AlPt2Si2 (space group No. 12) by DFT-HSE06 -> bulk modulus B 165 GPa
Sr3Ga2SnPb (space group No. 44) by PET-OMAD-S (machine-learned potential) -> bulk modulus B 34 GPa
MoTaO4 (space group No. 113) by DFT-PBEsol -> bulk modulus B 273 GPa
Ti3Mo3Sb2 (space group No. 155) by PET-OMat-S (machine-learned potential) -> bulk modulus B 166 GPa
BaAu2Ga (space group No. 166) by DFT-HSE06 -> bulk modulus B 53 GPa
ZnIn2SiO6 (space group No. 148) by PET-OMat-S+D3(BJ) (machine-learned potential) -> bulk modulus B 160 GPa
IrPdSi2 (space group No. 31) by PET-OMat-S (machine-learned potential) -> bulk modulus B 184 GPa
EuAg2GaGe (space group No. 107) by DFT-r2SCAN -> bulk modulus B 72 GPa
Cu2PtNi (space group No. 47) by DFT-r2SCAN -> bulk modulus B 201 GPa
ScAuCu (space group No. 63) by DFT-PBEsol -> bulk modulus B 125 GPa
BaPdInSn2 (space group No. 107) by DFT-PBEsol -> bulk modulus B 62 GPa
FeNi2ZnN (space group P4/mmm) by DFT-PBEsol -> bulk modulus B 208 GPa
TiTaIr2 (space group No. 6) by SevenNet-l3i5 (machine-learned potential) (remark: doubtful) -> bulk modulus B 213 GPa
IrSiGe (space group No. 31) by DFT-PBEsol -> bulk modulus B 166 GPa
Cd4ZnSe5 (space group No. 119) by PET-OMAD-S (machine-learned potential) -> bulk modulus B 53 GPa
WNbS3Te (space group P3m1) by HSE06+D3(BJ) -> bulk modulus B 70 GPa
Ba2AuO2Cl (space group No. 166) by MACE-MPA-0 (machine-learned potential) -> bulk modulus B 38 GPa
V3IrRh2 (space group No. 12) by PET-OMat-S (machine-learned potential) -> bulk modulus B 226 GPa
CuTaO3 (space group No. 148) by MACE-MPA-0 (machine-learned potential) (remark: doubtful: the cell is unstable against strain in DFT) -> bulk modulus B 95 GPa
AuInSn (space group No. 31) by MACE-MPA-0 (machine-learned potential) -> bulk modulus B 49 GPa
MgZrCuAg (space group No. 216) by DFT-PBEsol -> bulk modulus B 107 GPa
Cd3Hg3S2Se4 (space group No. 156) by PET-OMat-S (machine-learned potential) -> bulk modulus B 45 GPa
TaCr2N (space group No. 65) by DFT-HSE06 -> bulk modulus B 303 GPa
BaSr3Cd2Sb4 (space group No. 8) by DFT-PBEsol -> bulk modulus B 35 GPa
Ta2WMoN4 (space group No. 25) by DFT-PBEsol -> bulk modulus B 375 GPa
Mg3Cd3SeTe5 (space group No. 156) by PET-MAD-S 1.6 (machine-learned potential) -> bulk modulus B 38 GPa
In4Ga2P3Sb3 (space group No. 25) by DFT-PBEsol -> bulk modulus B 56 GPa
KCdSbCl6 (space group No. 149) by DFT-PBEsol -> bulk modulus B 15 GPa
TiMo2Pt (space group No. 131) by MACE-MPA-0 (machine-learned potential) -> bulk modulus B 244 GPa
NiCu3Al2 (space group P-3m1) by EAM (force field) -> bulk modulus B 80 GPa
Zn7Al (space group No. 225) by PET-MAD-S 1.6 (machine-learned potential) -> bulk modulus B 73 GPa
Pd4Al3In5 (space group No. 215) by DFT-r2SCAN -> bulk modulus B 100 GPa